{"formula": "amorphous HfO2 with 6.7×10¹⁴ OH/cm²", "case": "tetrakis(dimethylamido)hafnium adsorbed on a full inhibitor layer of phenylphosphonic acid (bound by PhPO3H2 + OH* → PC6H5O3* + H* + H2O; 3.3 per nm²), 1.19 nm² surface unit cell, gas-phase pressure of 10 Pa", "xc": "transition-state theory on optB88-vdW//r²SCAN+rVV10", "remark": "not checked against measurements; one patch of a glass that a learned potential made; with estimated vibrations", "log10(equilibrium coverage) of the molecularly adsorbed species at 250 °C, as a fraction of sites and with reactions neglected": -3.7}